Computed values

| formula | space group | system | method | lowest optical phonon at the zone centre (negative if imaginary) [cm⁻¹] |
|---|---|---|---|---|
| zinc-blende ZnTe | - | +1.5% biaxial strain in the (110) plane, other dimensions held | PBEsol | 170.3 |
| monoclinic InSe | - | +2.25% biaxial strain in the (010) plane | PBE+D3(BJ) | 51.39 |
| RuCuAl | F-43m | - | RPBE | 202.1 |
| CoNiTe₂ | P-3m1 | +2% uniaxial strain along [0001] | PBE | 95.43 |
| CTi₂O₆ | C2 | - | MACE-MPA-0+D3(BJ) (machine-learned potential) | 75.63 |
| GeS | - | sheet, +1.2% uniaxial strain in its plane, at right angles to a shortest lattice vector | PET-OMAD-S (machine-learned potential) | 90.03 |
| ScAlO3 | C2/m | - | MACE-MPA-0+D3(BJ) (machine-learned potential) | 131.5 |
| zinc-blende HgTe | - | +1.6% uniaxial strain along [110] | Stillinger-Weber (force field) | 169.1 |